r2SCAN meta-GGA predicts that AuHf4C2Sb (P-6m2, No. 187) has a real part of the relative permittivity at 633 nm of -5.2 and an imaginary part of the relative permittivity at 633 nm of 17.

r2SCAN meta-GGA gives Al2NiGd (Cmcm, No. 63) a reflectance at 450 nm of 50 %, a reflectance at 550 nm of 54 %, a reflectance at 633 nm of 54 % and a reflectance at 650 nm of 54 %.

r2SCAN meta-GGA gives AlZr2N MAX phase (remark: metallic, and in good metals electrons carry most of the heat) an electronic heat conductivity λe at 300 K by the Wiedemann–Franz–Lorenz law of 30 W/m-K, a B/G ratio of 1.45, a longitudinal sound velocity of 7.15 km/s, a shear sound velocity of 4.29 km/s, a vm of 4.74 km/s, a Debye characteristic temperature of 556 K and a κL,min of 1.4 W/m-K.

r2SCAN meta-GGA gives La2Ni4SnAs3 (P-4m2) a wavelength at the reflectance minimum of 410 nm and a reflectance at the local minimum of the reflection spectrum of 37 %.

r2SCAN meta-GGA gives SnAu3Ba3 (C2/m, No. 12) a DOS at EF with SOC of 0.54 per eV per atom.

r2SCAN meta-GGA predicts that Sr2Ir3ZnGa4 (P-4m2) has a volume-normalised absorption cross-section of a small spherical particle in water over 400–700 nm of 19 μm²/μm³ and a volume-normalised absorption cross-section of a small spherical particle in water over 700–1350 nm of 5.2 μm²/μm³.

HSE06 hybrid DFT gives BaRb2P2O7 (R32, No. 155) a theoretical Eg (direct) of 5.97 eV and a theoretical band-gap energy (incl. SOC) of 5.96 eV.

r2SCAN+U shifted to the HSE06 gap predicts that SnMnMgO4 (Imma, No. 74) has a refractive index n along [100] at λ = 589 nm of 1.88, a refractive index along the b axis at 589 nm of 1.91 and a refractive index at 589 nm for light polarized along c of 1.92.